When Zr2N2S(11-20) surface (P-3m1, no. 164) (3.6 Å thick) is calculated with HSE03, the ionization potential is 5.12 eV.
We ran HSE06 on the (100) surface of Ga3NP2 (I-4m2) (5.5 Å film) and found that its ionization potential is 5.46 eV.